formula & symmetry & method & magnetic moment per atom [Bohr magnetons per atom] \\
\hline
HfZr2Fe7Co2 & C2 & DFT (r2SCAN) & 1.5 \\